Computed values

Formula & Symmetry & Method & Result \\
\hline
Mg$_2$SCl$_2$ & R$\bar{3}$m & rev-vdW-DF2 & elastic stiffness constant C$_{33}$ 34.27 GPa; elastic stiffness constant C$_{44}$ 8.30 GPa; Hill-averaged Poisson ratio 0.250 \\
Ti4ZnC2S & P-6m2 & PBEsol & elastic stiffness constant C$_{33}$ 268.5 GPa; elastic stiffness constant C$_{44}$ 67.54 GPa; Hill-averaged Poisson ratio 0.246; longitudinal acoustic velocity (polycrystalline average) 7.396 km s⁻¹; aggregate shear-wave velocity V$_S$ 4.290 km s⁻¹; elastic Debye temperature θ$_D$ 606.2 K \\
AuIrO2 & P63/mmc & PBEsol & elastic stiffness constant C$_{33}$ 320.1 GPa; elastic stiffness constant C$_{44}$ 28.25 GPa; Hill-averaged Poisson ratio 0.395; longitudinal acoustic velocity (polycrystalline average) 4.379 km s⁻¹; aggregate shear-wave velocity V$_S$ 1.826 km s⁻¹; elastic Debye temperature θ$_D$ 262.0 K \\
ReSSe & P$\bar{3}$m1 & rVV10 & elastic stiffness constant C$_{33}$ 50.33 GPa; elastic stiffness constant C$_{44}$ 5.37 GPa; Hill-averaged Poisson ratio 0.289 \\
Ti$_3$Pt$_2$Si & P4/mmm & HSE06 & elastic stiffness constant C$_{33}$ 339.9 GPa; elastic stiffness constant C$_{44}$ 93.00 GPa; Hill-averaged Poisson ratio 0.322; longitudinal acoustic velocity (polycrystalline average) 5.311 km s⁻¹; aggregate shear-wave velocity V$_S$ 2.721 km s⁻¹; elastic Debye temperature θ$_D$ 369.4 K \\
Nb4B2SnTe & P-6m2 & HSE06 & elastic stiffness constant C$_{33}$ 283.8 GPa; elastic stiffness constant C$_{44}$ 137.8 GPa; Hill-averaged Poisson ratio 0.242; longitudinal acoustic velocity (polycrystalline average) 6.092 km s⁻¹; aggregate shear-wave velocity V$_S$ 3.553 km s⁻¹; elastic Debye temperature θ$_D$ 462.2 K \\
Pt$_3$Au$_2$ & R$\bar{3}$m & PBEsol & elastic stiffness constant C$_{33}$ 321.2 GPa; elastic stiffness constant C$_{44}$ 32.61 GPa; Hill-averaged Poisson ratio 0.400; longitudinal acoustic velocity (polycrystalline average) 3.860 km s⁻¹; aggregate shear-wave velocity V$_S$ 1.575 km s⁻¹; elastic Debye temperature θ$_D$ 211.7 K \\
Ag2TlGaO4 & P-3m1 & PBEsol & elastic stiffness constant C$_{33}$ 354.5 GPa; elastic stiffness constant C$_{44}$ 8.30 GPa; Hill-averaged Poisson ratio 0.401 \\
K5PS & P4/mmm & PBEsol & elastic stiffness constant C$_{33}$ 28.11 GPa; elastic stiffness constant C$_{44}$ 14.69 GPa; Hill-averaged Poisson ratio 0.245; longitudinal acoustic velocity (polycrystalline average) 4.193 km s⁻¹; aggregate shear-wave velocity V$_S$ 2.437 km s⁻¹; elastic Debye temperature θ$_D$ 256.2 K \\
BaRhSnGe2 & I4mm & PBEsol & elastic stiffness constant C$_{33}$ 135.7 GPa; elastic stiffness constant C$_{44}$ 38.49 GPa; free-carrier plasma energy averaged over all directions 3.956 eV; ω$_p$ (basal plane) 3.796 eV; Drude ħω_p (c-axis component) 4.258 eV; orientation-averaged ρλ product 20.56 10⁻¹⁶ Ω m² \\
MgCaPt$_2$Al$_2$ & P$\bar{3}$m1 & PBEsol & elastic stiffness constant C$_{33}$ 73.56 GPa; elastic stiffness constant C$_{44}$ 32.14 GPa; free-carrier plasma energy averaged over all directions 5.922 eV; ω$_p$ (basal plane) 6.400 eV; Drude ħω_p (c-axis component) 4.828 eV; orientation-averaged ρλ product 11.53 10⁻¹⁶ Ω m² \\
SrAuGa$_3$ & I4mm & PBEsol & elastic stiffness constant C$_{33}$ 113.8 GPa; elastic stiffness constant C$_{44}$ 34.69 GPa; free-carrier plasma energy averaged over all directions 5.832 eV; ω$_p$ (basal plane) 6.064 eV; Drude ħω_p (c-axis component) 5.338 eV; orientation-averaged ρλ product 12.97 10⁻¹⁶ Ω m² \\
CrGeN$_2$ & P6$_3$/mmc & PBEsol & elastic stiffness constant C$_{33}$ 593.2 GPa; elastic stiffness constant C$_{44}$ 123.4 GPa; Hill-averaged Poisson ratio 0.226; longitudinal acoustic velocity (polycrystalline average) 7.895 km s⁻¹; aggregate shear-wave velocity V$_S$ 4.697 km s⁻¹; elastic Debye temperature θ$_D$ 719.2 K \\
IrPtNiSi$_3$ & R3m & PBEsol & elastic stiffness constant C$_{33}$ 229.2 GPa; elastic stiffness constant C$_{44}$ 53.69 GPa; Hill-averaged Poisson ratio 0.414; longitudinal acoustic velocity (polycrystalline average) 4.438 km s⁻¹; aggregate shear-wave velocity V$_S$ 1.702 km s⁻¹; elastic Debye temperature θ$_D$ 234.7 K \\
ordered Al$_{0.25}$Ga$_{0.75}$OF & P$\bar{6}$m2 & vdW-DF2 & elastic stiffness constant C$_{33}$ 361.8 GPa; elastic stiffness constant C$_{44}$ 45.01 GPa; Hill-averaged Poisson ratio 0.311; longitudinal acoustic velocity (polycrystalline average) 7.224 km s⁻¹; aggregate shear-wave velocity V$_S$ 3.783 km s⁻¹; elastic Debye temperature θ$_D$ 546.5 K \\
HfZr3Mo4N4 & I4mm & PBEsol & elastic stiffness constant C$_{33}$ 495.7 GPa; elastic stiffness constant C$_{44}$ 117.4 GPa; Hill-averaged Poisson ratio 0.264; longitudinal acoustic velocity (polycrystalline average) 7.024 km s⁻¹; aggregate shear-wave velocity V$_S$ 3.978 km s⁻¹; elastic Debye temperature θ$_D$ 558.6 K \\